Computed values

YAu$_2$In$_2$ (I4/mmm, No. 139) was studied in AM05 (remark: doubtful: it includes the strain energy of another functional's geometry), where its E$_f$ equals -0.46 eV/atom.
KInMoWO8 (P3m1) was studied in rMS-RPBEl, where its E$_f$ equals -1.89 eV/atom.
AgCu$_2$VSe$_4$ (P$\bar{4}$2m, No. 111) was studied in PET-MAD-S 1.6 (machine-learned potential), where its E$_f$ equals -0.51 eV/atom.
TiAuGa$_2$ (P4/mmm, No. 123) was studied in MS-PBEl, where its E$_f$ equals -0.51 eV/atom.
Y$_2$ZnIn (P4/mmm, No. 123) was studied in MS0, where its E$_f$ equals -0.53 eV/atom.
Within DFT-PBEsol, BaCa2S3 (Immm) is found to have an E$_f$ of -2.05 eV/atom.
In2AsSb (P3m1) was studied in DFT-PBEsol, where its E$_f$ equals -0.10 eV/atom.
TiAuB (P$\bar{3}$m1, No. 164) was studied in mBEEF, where its E$_f$ equals -0.68 eV/atom.
Within DFT-HSE06, Cu$_2$ZnSnSe$_3$S (Cm, No. 8) is found to have an E$_f$ of -0.54 eV/atom.
Ti$_3$IrPdIn$_3$ (P$\bar{6}$, No. 174) was studied in r²SCAN+SOC, where its E$_f$ equals -0.54 eV/atom.
Within PET-OMat-S (machine-learned potential), MgGeS2 (R-3m) is found to have an E$_f$ of -0.78 eV/atom.
Within r²SCAN+rVV10, WOBr$_2$I$_2$ (C2/m, No. 12) is found to have an E$_f$ of -1.06 eV/atom.
CuAu-ordered CuGaS$_2$ (P$\bar{4}$m2, No. 115) was studied in DFT-PBEsol, where its E$_f$ equals -0.62 eV/atom.
Within DFT-HSE06, MgGaP (P4/nmm, No. 129) is found to have an E$_f$ of -0.37 eV/atom.
Within DFT-PBEsol, ScHfZr3 (Cm) is found to have an E$_f$ of 0.03 eV/atom.
Within MACE-MPA-0 (machine-learned potential), Ga$_2$In$_2$TeS$_3$Se$_2$ (P1, No. 1) is found to have an E$_f$ of -0.52 eV/atom.
Within DFT-r2SCAN, Pb$_2$As$_2$STe$_4$ (R3m, No. 160) (remark: doubtful: it includes the strain energy of another functional's geometry) is found to have an E$_f$ of -0.18 eV/atom.
Within r²SCAN+D3(BJ), TaNbTiSnS$_8$ (P$\bar{1}$, No. 2) is found to have an E$_f$ of -1.12 eV/atom.
PtAuAg$_2$ (P4mm, No. 99) was studied in DFT-HSE06 (remark: doubtful: it includes the strain energy of another functional's geometry), where its E$_f$ equals -0.02 eV/atom.
NaCuSe (P6$_3$/mmc, No. 194) was studied in OFR2, where its E$_f$ equals -0.65 eV/atom.
Within DFT-HSE06, ordered Cd$_{0.25}$Zn$_{0.75}$S (P$\bar{4}$3m, No. 215) (remark: doubtful: it includes the strain energy of another functional's geometry) is found to have an E$_f$ of -0.88 eV/atom.
Ga$_3$Al$_2$AsBi$_4$ (Imm2, No. 44) was studied in PET-OMat-S (machine-learned potential), where its E$_f$ equals 0.01 eV/atom.
In$_2$GaAl$_2$As$_5$ (I$\bar{4}$m2, No. 119) was studied in DFT-PBEsol, where its E$_f$ equals -0.30 eV/atom.
Ba$_2$SrSc (F$\bar{4}$3m, No. 216) was studied in DFT-PBEsol, where its E$_f$ equals 0.27 eV/atom.